- BaIn4Si3 [P4/mmm]: r2SCAN+D3(BJ) near-Fermi-level density of states (DOS, window half-width ≈ 0.2 eV) 0.421 states/eV per atom
- Al2ScInN4 [I-4m2]: GGA-PBEsol (remark: without LO-TO splitting) highest Γ-point phonon frequency 642 cm^-1
- hexagonal NiSe, +2% (0001) biaxial strain, out-of-plane dimension fixed: PBE+rVV10L near-Fermi-level density of states (DOS, window half-width ≈ 0.2 eV) 0.683 states/eV per atom
- MoReSe4 [P-6m2]: LDA (remark: doubtful: it includes the strain energy of another functional's geometry) ΔE_f -0.42 eV per atom
- VMoSi4 [C2/m]: SCAN near-Fermi-level density of states (DOS, window half-width ≈ 0.2 eV) 0.343 states/eV per atom
- LiMg2 [P63/mmc]: GGA-PBE lattice parameter a 3.151 Å, c-axis lattice parameter 15.12 Å, density 1.419 g/cm3, average nearest-neighbor distance 3.064 Å, minimum distance from Li to its nearest neighbors 3.064 Å, longest Li bond length in the first coordination shell 3.151 Å
- ordered Al0.5In0.5N [P4/nmm], lattice parameters set to ScInN2 values: GGA-PBE average nearest-neighbor distance 2.050 Å, average of the 6 shortest interatomic distances from the Al site 2.209 Å
- CoNiGeSi [Pmm2]: rev-vdW-DF2 (remark: doubtful: it relaxed to a cell whose proportions differ from the given one's by over 8%) near-Fermi-level density of states (DOS, window half-width ≈ 0.2 eV) 0.589 states/eV per atom, ⟨v_F⟩ 2.986 10⁵ m/s
- Au2CuInSn4 [P2/m], +1.5% uniaxial strain parallel to [100]: r²SCAN near-Fermi-level density of states (DOS, window half-width ≈ 0.2 eV) 0.405 states/eV per atom, E_strain 0.892 meV per atom, longitudinal stress in uniaxial tension (+) or compression (−) 0.855 GPa
- ordered Ta0.5Nb0.5P [Imm2], +0.75% uniaxial strain parallel to [010]: GGA-PBE cell volume per atom 16.0 A^3/atom
- ordered Cd0.5Hg0.5Te [P3m1], -2% isotropic strain within the (0001) plane: GGA-PBEsol out-of-plane strain normal to (0001) 1.601 %
- ordered W0.5Mo0.5N [P-3m1]: r²SCAN near-Fermi-level density of states (DOS, window half-width ≈ 0.2 eV) 0.429 states/eV per atom, ⟨v_F⟩ 7.479 10⁵ m/s
- SnGeSeTe [Pmn21]: optB88-vdW cell volume per atom 30.2 A^3/atom
- Co3Au3O8 [R32]: PET-OMat-S (machine-learned potential) (remark: without LO-TO splitting) highest Γ-point phonon frequency 620 cm^-1
- As4P3Cl3 [Pc], +2.25% biaxial strain in the (001) plane: HSE06@PBE calculated band gap 1.19 eV
- MoSeTe, 2D slab: GGA-PBEsol calculated band gap 1.23 eV
- Ca3AsPO8 [R3m], +1% uniaxial strain parallel to [11-20]: PET-OMAD-S (machine-learned potential) cell volume per atom 12.1 A^3/atom
- HfZrVN3 [P3m1]: PET-MAD-S 1.6 (machine-learned potential) bulk modulus B_0 232 GPa
- GaAlB2N4 [Cm], -1.5% uniaxial strain parallel to [001]: GGA-PBEsol cell volume per atom 8.2 A^3/atom
- Li3AuB4C4 [P2/m]: PET-MAD-S 1.6 (machine-learned potential) lowest zone-center optical phonon frequency (negative if imaginary) -90.10 cm^-1
- TaMo3N4 [P2/m]: r²SCAN near-Fermi-level density of states (DOS, window half-width ≈ 0.2 eV) 0.466 states/eV per atom
- CuSn4 [Ccce], -1.5% biaxial strain in the (010) plane: GGA-PBEsol (remark: doubtful: the k-mesh, or the interpolation on it, may be too coarse) cell volume per atom 22.8 A^3/atom
- Fe2ScIn3S8 [R-3m], +1.5% biaxial strain in the (0001) plane: GGA-PBE near-Fermi-level density of states (DOS, window half-width ≈ 0.4 eV) 0.390 states/eV per atom, spin polarisation in the vicinity of the Fermi level -97.98 %, largest on-site spin moment 3.287 μ_B, E_strain 3.694 meV per atom, average in-plane normal stress (+ tensile, − compressive) 1.866 GPa
- PbMgSSe [P3m1]: GGA-PBE density 4.574 g/cm3, average nearest-neighbor distance 2.640 Å, lattice parameter a 4.302 Å, c-axis lattice parameter 23.27 Å, average of the 4 shortest interatomic distances from the Mg site 2.591 Å